* pristine Rh(111), C atom (bonded to 3 H and N; one of 2 alike) of intact adsorbed HNMe2, coverage = 1.01/nm2: r2SCAN ΔSCF on r2SCAN+rVV10 geometries (remark: not checked against measurements) core-level C 1s binding-energy shift (relative to C bonded to 3 H and N in gaseous HNMe2, after adding the adsorbate-free surface's work function) -0.68 eV, initial-state part of the C 1s shift (relative to C bonded to 3 H and N in gaseous HNMe2, after adding the adsorbate-free surface's work function) 1.83 eV, final-state (screening) part of the C 1s shift (relative to C bonded to 3 H and N in gaseous HNMe2, after adding the adsorbate-free surface's work function) -2.51 eV
* amorphous MoO3 slab with a surface OH density of 4.1 per nm², modeling the native oxide on molybdenum, reaction O-H* + Mo(NMe2)4 → O-Mo(NMe2)3* + HNMe2 (Mo(NMe2)4 = tetrakis(dimethylamido)molybdenum), lateral cell area 1.46 nm², under 10 Pa of gas: transition-state theory on HSE06-D3(BJ)//r2SCAN+rVV10 (remark: r2SCAN+rVV10 missed its lab check on sticking probabilities; a higher saddle may lie on the way; a structure isn't fully relaxed; an unconfirmed saddle; its electronic state is in doubt; one patch of a glass that a learned potential made) log10 of the net turnover frequency in s⁻¹ at 150 °C, neglecting competing reactions -0.2, log10 of the net turnover frequency in s⁻¹ at 250 °C, neglecting competing reactions 2.1, log10 of the net turnover frequency in s⁻¹ at 350 °C, neglecting competing reactions 3.5, log10 of the net turnover frequency in s⁻¹ at 450 °C, neglecting competing reactions 4.0
* the gas-phase dissociative ionization e⁻ + HNiPr2 → (CH3)2CHNHCH(CH2)CH3 + H⁺ + 2 e⁻, parent molecule: diisopropylamine: B2GP-PLYP-D3(BJ)//ωB97X-D3(BJ) (remark: this method's mean absolute error is over its lab check's limit) thermodynamic threshold (T = 0 K) 17.80 eV
* amorphous Al2O3 with 7.2×10¹⁴ OH/cm², reaction O-H* + MoO2Cl2 → O-MoO2Cl* + HCl at a full inhibitor layer of CF3COOH (bound by CF3COOH + OH* → C2O2F3* + H2O; 3.6 per nm²), less one molecule per cell,, lateral cell area 1.11 nm², under 10 Pa of gas: transition-state theory on rev-vdW-DF2//r2SCAN+rVV10 (remark: not checked against measurements; one patch of a glass that a learned potential made; the slab has a lower form; with estimated vibrations) Arrhenius activation energy of the reaction from the adsorbed state at 400 °C 0.89 eV, decadic logarithm of the rate coefficient in s⁻¹ for reaction out of the adsorbed state at 400 °C 6.6, common logarithm of the rate coefficient for the reverse process (per second) at 400 °C 10.3, log10 of the reaction probability per surface collision at 400 °C -5.2
* amorphous HfO2 with 6.7×10¹⁴ OH/cm², reaction Hf(NMe2)4 → HfC8H24N4(H)* (in which the surface's O-H bond parts, with what it took from the surface in brackets; Hf(NMe2)4 = tetrakis(dimethylamido)hafnium) at a full inhibitor layer of CF3COOH (bound by CF3COOH + OH* → C2O2F3* + H2O; 4.2 per nm²), less one molecule per cell,, lateral cell area 1.19 nm², under 10 Pa of gas: transition-state theory on ωB97M-V//r2SCAN+rVV10 (remark: not checked against measurements; from a constrained structure, not a true saddle; one patch of a glass that a learned potential made; with estimated vibrations) decadic logarithm of the rate coefficient in s⁻¹ for reaction out of the adsorbed state at 250 °C 8.1
* vacancy-compensated Hf-doped Al0.67Sc0.33N in the layered hexagonal phase, kept flat, with 12.5% Hf and 4.17% vacancies per cation site, zero stress, one Al24Sc16Hf6N48 special quasirandom structure (SQS): LDA (remark: not checked against measurements) energy relative to the wurtzite phase 10.5 meV per formula unit
* electron-impact ion-pair formation from gas-phase WF2(NH2) giving WF(NH2)⁺ and F⁻: ωB97M-V//ωB97X-D3(BJ) (remark: not checked against measurements; a ground state's spin is unsure) thermodynamic threshold (T = 0 K) 9.98 eV
* Ru(0001), with a quarter layer of O in hcp hollows (2×2), C atom (bonded to 2 H, O and C) of intact adsorbed EtOH, coverage 0.99 per nm²: r2SCAN on r2SCAN+rVV10 geometries ground-state q_Bader(C) 0.44 e, Bader charge on core-ionised C, counting the hole's positive charge -0.62 e, adsorbate's uptake of Bader electrons in response to core ionisation (overstates the charge transfer) 0.33
* gas-phase reaction PhEt → cyclo[C(CH2)CHCHCHCHCH] + CH3, PhEt: ethylbenzene: CCSD(T)//PBE0-D3(BJ) ΔH_rxn at 298 K 323.3 kJ mol⁻¹
* bare Cu(111) surface, reaction [C4H9S]* + Ru(tmm)(CO)3 → [C4H9S]Ru(tmm)(CO)2* + CO (Ru(tmm)(CO)3 = tricarbonyl(trimethylenemethane)ruthenium) at a full inhibitor layer of butanethiol (bound by BuSH → C4H9S* + ½ H2; 6.1 per nm²), less one molecule per cell,, lateral cell area 1.48 nm², under 10 Pa of gas: transition-state theory on rev-vdW-DF2//r2SCAN+rVV10 (remark: not checked against measurements; a higher saddle may lie on the way; from a constrained structure, not a true saddle; with estimated vibrations) log10 of the net turnover frequency in s⁻¹ at 150 °C, neglecting competing reactions -32.4, log10 of the net turnover frequency in s⁻¹ at 250 °C, neglecting competing reactions -26.3, log10 of the net turnover frequency in s⁻¹ at 350 °C, neglecting competing reactions -22.2
* wurtzite Zn0.67Mg0.33O with Se on 8.33% of the anion sites, stress-free, one quasi-random Zn32Mg16O44Se4 cell, single domain: PBEsol (remark: not checked against measurements) e33 piezoelectric coefficient 1.34 C/m2, e31 piezoelectric coefficient -0.56 C/m2, e15 piezoelectric coefficient -0.44 C/m2, effective piezoelectric stress coefficient e31,f of a clamped film -1.24 C/m2
* wurtzite ZnO with Cd on 8.33% of the cation sites, stress-free, one quasi-random Zn44Cd4O48 cell, uniform polarization reversal through the layered hexagonal structure: r2SCAN+rVV10 V‡ per cation site 23.03 Å³, c/a at the transition state 1.302, computed band gap (at the transition state) 1.26 eV